Computed values

## intermediate in the aqueous oxidation of the Si-P bond of SiH2(OH)-PH2 (a cluster model of phosphorus-doped silicon) by H2O2 with NH3, 3 further explicit waters, etchant at 1 mol/L, its parts already together, multistep oxidation; at this point: adduct
ωB97M-V/SMD//B3LYP-D4 results
Wiberg bond order (WBO) of the silicon–phosphorus bond to the leaving group: 0.88
intrinsic atomic orbital partial charge on the central silicon atom: 1.00 e
leaving P atom charge (IAO): -0.23 e